Formula  Case  Theory  Remark  Result
gas-phase reaction SiH3(tBu) → SiH2 + isobutane  -  PBE0-D3(BJ)  -  ΔrH(298 K) 227.7 kJ/mol; reaction entropy ΔS_r (298 K, 1 bar) 159 J/(mol K)
Ti_In + H near the a-Al2O3/bixbyite-In2O3(001) interface  depth into In2O3 (bixbyite) from interface 1: 3.7 Å  HSE  one site in one model; not checked against measurements  passivation energy E_pass relative to H2 molecules at E_F = E_VBM + E_g/2 of bixbyite In2O3 (< 0 if exothermic) -1.09 eV
the reactant complex of the gas-phase reaction HfCpCl3 + SiCl(OSiH3)3 → HfCl4 + Si(OSiH3)3(cyclo[CHCHCHCHCH])  singlet; second reactant: a molecular model of a chloride; surface modeled: silica  ωB97M-V//ωB97X-D3(BJ)  not checked against measurements  relative enthalpy at 298 K (vs. separated reactants) -29.9 kJ/mol
insertion channel of the gas-phase SiH2 + SiH4 reaction leading to Si2H6  -  ωB97X-D3(BJ)  -  length of the first reactant's silicon–hydrogen bond undergoing reaction 1.48 Å; first-reactant Mayer bond order for the Si–H bond that undergoes reaction 0.96; Hirshfeld charge of Si in the first reactant 0.29 e
zinc oxide  point defect Pt_i, at the chemical-potential limit giving the lowest formation energy, Δμ(Pt) = 0 eV (elemental reference)  r²SCAN with HSE06 band edges  a lower state may be missing; an unsure finite-size correction; not checked against measurements  charge-state +4 formation energy (E_F at the VB maximum) 1.01 eV; charge-state +3 formation energy (E_F at the VB maximum) 1.61 eV
methylated amorphous SiO2 with 2.8 × 10¹⁴ Si-CH3/cm² and 1.4 × 10¹⁴ OH/cm² (SiOCH model)  reaction [C4H9O3P]H* + RuCp2 → [C4H9O3P]Ru(C5H5)* + CpH (RuCp2 = bis(cyclopentadienyl)ruthenium) at a full inhibitor layer of butylphosphonic acid (bound by BuPO3H2 + OH* → PC4H10O3* + H2O; 0.7 per nm²), A = 1.45 nm², P = 10 Pa  transition-state theory on HSE06-D3(BJ)//r²SCAN+rVV10  not checked against measurements; one patch of a glass that a learned potential made; the slab may have a lower form; with estimated vibrations  log10 of the net turnover frequency in s⁻¹ at 150 °C, neglecting competing reactions -18.7; log10 of the net turnover frequency in s⁻¹ at 250 °C, neglecting competing reactions -15.2; log10 of the net turnover frequency in s⁻¹ at 350 °C, neglecting competing reactions -12.8
porous OSG (SiCOH) with CH3/Si = 2/3 (Si27C18O45H54 cell)  reaction Si-O + NH3 → Si-NH2 + H-O of one molecule with one Si-O bond, at a typical Si–O–Si linkage of 141°, breaking bond 1.62 Å, target Si bonded to 3 O and 1 C, leaving O to 2 Si  transition-state theory on r²SCAN+rVV10  not checked against measurements; the glass is a bond-switching model; no tunnelling or back reaction  log10 prefactor (s⁻¹, incl. ZPE term, 25 °C) 12.1; log₁₀ of the elementary-step rate constant in s⁻¹ once the molecule has reached the bond, at 400 °C -2.8; log₁₀ of the pseudo-first-order rate constant per bond in s⁻¹, in equilibrium with gas at 1 bar and 400 °C -6.7; log10 prefactor (s⁻¹, incl. ZPE term, 400 °C) 11.2; log₁₀ of the elementary-step rate constant in s⁻¹ once the molecule has reached the bond, at 900 °C 2.8; log₁₀ of the pseudo-first-order rate constant per bond in s⁻¹, in equilibrium with gas at 1 bar and 900 °C -1.4
gas-phase dissociative electron attachment e⁻ + Nb(NtBu)Cl3 → Nb(NtBu)Cl2 + Cl⁻  -  PBE0-D3(BJ)//ωB97X-D3(BJ)  not checked against measurements  thermochemical threshold at 0 K 1.05 eV
TiN(001)/monoclinic HfO2(010)/TiN(001) capacitor with excess oxygen (3.7 atoms/nm²)  O atom (bonded to 1 Ti at 1.81 Å and 1 Hf at 1.97 Å with an angle of 122°; 2.5 Å from the defect's centre; 1.9 Å into the monoclinic HfO2(010) from the electrode's outer plane) at interstitial F (2.6 Å into the monoclinic HfO2(010) from the electrode's outer plane) in a stack  PBEsol ΔSCF on r²SCAN geometries  atoms' shifts narrowly missed their lab check; one small model of the interface; includes a wider rearrangement of the stack  defect-induced shift in the O 1s binding energy of the same atom -0.55 eV; initial-state contribution to the O 1s core-level shift relative to the same atom without the defect -0.31 eV; core-hole screening contribution to the O 1s shift with respect to the same atom in the absence of the defect -0.24 eV
isolated neutral Ne–Lu atom pair  lowest of the calculated electronic states  scalar-relativistic r²SCAN  -  ε_HOMO(R = 3.25 Å) -2.59 eV
ThCr2Si2-type Ir2YSi2  -  RPBE  not checked against measurements  ballistic conductance per unit area across the (001) plane 0.547 ×10¹⁵ S/m²; ballistic conductance per unit area across the (100) plane 0.387 ×10¹⁵ S/m²; ballistic conductance per unit area across the (110) plane 0.372 ×10¹⁵ S/m²; ballistic conductance per unit area across the (101) plane 0.415 ×10¹⁵ S/m²; ballistic conductance per unit area across the (111) plane 0.398 ×10¹⁵ S/m²; ballistic conductance per area, mean over all planes 0.444 ×10¹⁵ S/m²
adlayer of OH on Si-terminated PtSi(011) (axes b < a < c)  simulation cell of 1.58 nm² in the surface plane  rev-vdW-DF2  not checked against measurements; the surface itself rearranges; lies above a mixture of thinner and denser layers in rev-vdW-DF2; may be far too high, as forms that rebuild the surface were set aside  mean reaction energy per adsorbate for forming the adlayer from H2O(g) and H2(g), at 10.8 nm⁻² -0.91 eV; mean reaction energy per adsorbate for forming the adlayer from H2O(g) and H2(g), at 12.0 nm⁻² -0.84 eV